compound	symmetry	system	theory	remark	result
In-Ga-O in the amorphous phase (In:Ga at. ratio 3:1)	-	Ga atom (bonded to 4 O; 3.25 Å from the defect) at interstitial H (charge -1; as H on metal; nearest metals Ga at 1.7 Å, In at 2.3 Å, Ga at 2.9 Å, Ga at 3.2 Å and In at 3.3 Å)	HSE06 on r²SCAN geometries	such values missed their lab check; a learned potential made the glass; usually not the lowest form at this charge; the sign means little, as η is near 1	⁷¹Ga quadrupolar coupling constant C_Q -21.2 MHz
an extra H atom in amorphous W2C	-	in one cell, at the highest saddle of the easiest endless path, with nearby atoms W 1.76, W 1.77, W 1.81 Å away	r2SCAN meta-GGA	a learned potential made the glass	ν_imag of H, frozen host, lowest of three modes 840 cm^-1; frequency of the second-lowest of the three hydrogen vibrational modes with the host held fixed 1785 cm^-1; H vib. freq. (highest of 3, fixed host) 1913 cm^-1
α-Al2O3	-	(Cu_{i} + Ca_{Al}) complex, charge -1, spin 1/2, about C3 symmetry, nucleus: O with 3 Al at 1.78 to 1.85 Å and 1 Ca at 2.47 Å, 1.78 Å from the atom with the most spin, mean of 3 alike	HSE06 hybrid DFT	this charge is never the stable one	PAW-sphere p spin population of the atom 0.013 electrons
quartz-type GeO2	-	(Y_{Ge} + Y_{Ge}) complex, charge 0	r2SCAN meta-GGA	-	net atomic charge from Bader analysis for one O atom 0.7 Å from the center of the defect -1.33 e; net atomic charge from Bader analysis for one Ge atom 2.1 Å from the center of the defect 2.48 e; net atomic charge from Bader analysis for one O atom 2.3 Å from the center of the defect -1.31 e; Bader charge on a single O atom at 2.4 Å from the defect centre, the lower of 2 distinct values there -1.29 e; Bader charge of one O atom 2.4 Å from the defect center (higher value of the 2 types at that distance) -0.74 e; net atomic charge from Bader analysis for one O atom 3.2 Å from the center of the defect -1.29 e
Ru	P6_3/mmc	manganese as a solute on the (0001) face, unreconstructed, with the A step (close-packed, with a square microfacet), on the vicinal (01-19) surface with terraces 10.5 Å wide on average, between A and B steps in turn, one Mn per 8.1 Å of step, with Mn in place of a top-layer Ru atom in the terrace's middle	DFT (PBEsol)	converged only to about 0.04 eV	WF shift vs. the pristine surface 0.00 eV
Ga-Zn-O in the amorphous phase (Ga:Zn at. ratio 1:1)	-	Zn atom (neighbours O at 1.91, 2.00 and 2.05 Å; H at 1.62 Å; nearest metal Zn at 2.82 Å; 1.62 Å from the defect) at an O vacancy holding two H (charge 0; as two H on metals; the missing O was bonded to 2 Ga and 1 Zn; nearest metals Ga at 1.7 Å, Ga at 2.0 Å, Zn at 2.4 Å, Zn at 3.0 Å and Zn at 3.3 Å)	LAK ΔSCF on r²SCAN geometries	not checked against measurements; a learned potential made the glass	Zn 2p core-level shift (CLS) from the mean Zn binding energy in the pristine film 0.14 eV
zinc-blende GaP	F-43m	(H_{i} + H_{i}) complex, charge 0, D2d symmetry	PBEsol at r²SCAN's lattice	-	length of the defect's H-H bond from a single-k-point calculation in a supercell of 64 sites 0.779 Å
zinc-blende InP	F-43m	Be_{In}, charge -1, Td symmetry, local vibrational mode: the 2nd highest of 2, 3-fold degenerate, in a phonon gap	HSE06 at r²SCAN's lattice	its lab check passed, but had no case like this	harmonic frequency calculated in the 64-atom host supercell with one k-point 246 cm^-1
C	Fd-3m	Co on C's site, charge -1, spin 1, about C3v symmetry, nucleus: C with 3 C at 1.49 to 1.52 Å and 1 Co at 1.76 Å, 1.76 Å from the atom with the most spin, mean of 3 alike	HSE06 hybrid DFT	-	principal ¹³C hyperfine coupling constant of smallest magnitude -5.67 MHz; A(¹³C) principal value (second largest in magnitude) -6.99 MHz; ¹³C hyperfine tensor eigenvalue with the largest absolute value 21.8 MHz; core-polarization contribution to the ¹³C isotropic hyperfine coupling constant -9.64 MHz
amorphous Si2N2O terminated with 1.7 NH2, 3.4 OH and 3.4 NH per nm²	-	Cl atom (bonded to Al; accepting an H bond from N; one of 3 alike) of intact adsorbed AlCl3, coverage 0.85 per nm²	r²SCAN ΔSCF on r²SCAN+rVV10 geometries	not checked against measurements; one small patch, and a learned potential made the glass; the surface is metastable, as it has a lower form; a bond of the surface opens	ΔBE(Cl 2p3/2) vs. Cl bonded to Al in AlCl3(g) -3.18 eV; ΔBE_initial(Cl 2p3/2) vs. Cl bonded to Al in AlCl3(g) -2.28 eV; screening contribution to the Cl 2p3/2 binding energy shift with respect to Cl bound to Al in gaseous AlCl3 -0.90 eV
Si(111), with one OH on each top Si atom	-	ordered monolayer of the aminosilane C8H21NSi (O-H* + R-SiMe2(NMe2) → O-SiMe2R* + HNMe2, R = butyl), 2.23 molecules per nm², 2 per cell	optB88-vdW on rev-vdW-DF2 geometries	this kind of calculation missed its lab check; such changes were mostly too negative	vacuum level shift ΔE_vac on coating, excluding band bending -0.15 eV
wet-chemical oxidation of the Ge–Ge bond in the germanium model GeH2(GeH3)-GeH3 with aqueous HOCl as the oxidant	-	3 further explicit waters, etchant at 1 mol/L, one-step oxidation	ωB97M-V/SMD//B3LYP-D4	this method missed its lab check; B3LYP-D4 and ωB97M-V disagree, so the saddle may be misplaced; only the oxidant's O transfer was searched, and its Cl transfer may be much faster; ωB97M-V's barriers for Ge and SiGe are far above those from measured etch rates	log10 of the per-bond transition state theory rate in s⁻¹ at 25 °C in 1 M etchant -12.3; base-10 logarithm of the second-order rate constant per bond in L/(mol·s) from the Eyring equation at 25 °C and infinite dilution -12.3
reactant complex of the gas-phase reaction MoO2(acac)2 + SiH3NHSiH3 → MoO(N(SiH3)2)(acac)2(OH)	-	singlet; second reactant: a molecular model of an imide bridge; surface modeled: silicon nitride; acac: acetylacetonate	ωB97X-D3(BJ)	-	relative entropy at 298 K and 1 bar (vs. separated reactants) -168.2 J/(mol K); Σq_Hirshfeld (atoms of reactant 1) 0.10 e
Ga-Zn-O in the amorphous phase (Ga:Zn at. ratio 1:2)	-	Zn atom (bonded to 2 O; to 3 O without the defect; 1.44 Å from the defect) at an O vacancy (charge 0; the missing O was bonded to 4 Zn; nearest metals Zn at 1.4 Å, Zn at 1.4 Å, Zn at 1.7 Å, Zn at 3.1 Å and Zn at 3.4 Å)	LAK on r²SCAN geometries	such values missed their lab check; a learned potential made the glass	zinc-67 quadrupolar coupling C_Q 40.9 MHz
cubic Y2O3	Ia-3	(N_{O} + Al_{Y}) complex, charge -1, C1 symmetry, local vibrational mode: the only one found about its light atoms	PBEsol at r²SCAN's lattice	its lab check passed, but had no case like this; may lie within the host's longitudinal optical band	harmonic frequency ω 625 cm^-1
otherwise adsorbate-free Si(001)-(2×1) capped by one monolayer of Ge	-	reaction GeH3* → GeH2* + H* (decomposition of an adsorbed fragment; the group's H moves to a surface Ge atom that is three or more bonds from its site, and its Ge atom bonds to a surface Ge atom that is two bonds from its site) at the two atoms of one dimer (Ge-GeH3 and Ge-H), 2.36 nm² cell	transition-state theory on rev-vdW-DF2//r²SCAN+rVV10	r2SCAN+rVV10 missed its lab check on barriers; a state with two lone dangling bonds may have a lower, spin-polarized form	lg(k/s⁻¹) at 400 °C 6.0; lg(k/s⁻¹) at 600 °C 7.4; lg(k/s⁻¹) at 800 °C 8.3; lg(k/s⁻¹) at 1000 °C 8.9